formula	space group	functional	result
antimony chloride oxide	Pnma	r2SCAN meta-GGA	magnetic moment 0.00 μB per atom
BeNO₂P	Cc	r2SCAN meta-GGA	density 2.81 g/cm³; energy above competing phases -25 meV/atom; cohesive energy 5.61 eV/atom
Ca₃N₄Zr	I4/mmm	r2SCAN+rVV10	magnetic moment 0.25 μB per atom
NaZnAs	Pnma	r2SCAN+rVV10	magnetic moment 0.00 μB per atom